DFT results

At the r²SCAN+D3(BJ) level, Ti_In in InHgAsSe [R3m, No. 160] (1 out of 7) shows a net spin magnetic moment per cell of 0.926 Bohr magnetons and a largest local magnetic moment (spin contribution) of 0.749 Bohr magnetons. According to MS1, In_Hg in HgSrO2 [R-3m, No. 166] (1 out of 7) has a net spin magnetic moment per cell of 0.999 Bohr magnetons and a largest local magnetic moment (spin contribution) of 0.201 Bohr magnetons. At the PBEsol+SOC level, a neutral Te vacancy in TeO3 [P6322] (48-atom cell) shows a net spin magnetic moment per cell of 5.999 Bohr magnetons, a largest local magnetic moment (spin contribution) of 0.701 Bohr magnetons and a largest absolute orbital contribution to an atom's magnetic moment of 0.006 Bohr magnetons. According to r²SCAN+SOC, Ni_Pt (site 3 of 3) in AuPt5 [P4/mmm, No. 123] (dopant: Ni, 20%) (remark: doubtful) has a net spin magnetic moment per cell of 1.845 Bohr magnetons.